DFT results

Formula, Symmetry, System, Theory, Remark, Result
AgCu2Sn, F-43m, -, DFT-LDA, -, electronic DOS in a window of about ±0.2 eV centered on the Fermi energy 0.209 states/eV per atom; mean Fermi speed 12.57 10⁵ m/s
Bi2RuFeO6, R3, -, MACE-MPA-0 (machine-learned potential), -, volume 13.0 Å³/atom
BaCaTi2O6, Cmcm, -, rigid-ion Morse (force field), doubtful, volume 12.1 Å³/atom
MoSSe, -, 2D sheet, HSE06@PBE, -, calculated VBM–CBM gap 2.03 eV
MgZnTe2, Pmn21, -, SevenNet-0+D3(BJ) (machine-learned potential), -, E_form -0.60 eV per atom
Li2MnV3O8, R3m, -1% uniaxial strain along [0001], PET-OMat-S (machine-learned potential), -, volume 10.8 Å³/atom
L12 PdAu3, -, -, PET-OMat-S (machine-learned potential), -, frequency of the lowest Γ-point optical mode (negative values denote imaginary frequencies) 86.12 cm⁻¹
CoCuAl, Pm, -, DFT (PBE), -, shortest Al nearest-neighbour distance 2.350 Å; maximum distance from Al to its first-shell neighbors 2.845 Å